Calculated properties

| Crystal | System | Method | Remark | Bond length averaged over the stretching bonds [Å] |
|---|---|---|---|---|
| amorphous SiO2 surface carrying 4.1 × 10¹⁴ OH/cm² | band of the Mo-Cl stretch of Cl bonded to Mo (one mode per cell) at the reacting site before the step O-H* + (O)2MoCl3* → (O)3MoCl2* + HCl (earlier: MoCl5 binds at O-H and loses Cl as HCl, then the grafted group loses Cl as HCl to another O-H), 1.5 nm² cell | r2SCAN+rVV10 | one small patch, and a learned potential made the glass | 2.245 |
| amorphous InGaZnO4 surface carrying 6.9 × 10¹⁴ OH/cm² | band of the Al-O stretch of OH bonded to Al and In (mixed with the symmetric Al-C stretch of CH3 bonded to Al; 2 modes per cell) at the reacting site after the step O-H* + AlMe3 → O-AlMe2* + CH4, 1.2 nm² cell | PBEsol | one small patch, and a learned potential made the glass; the product may have lower forms | 1.865 |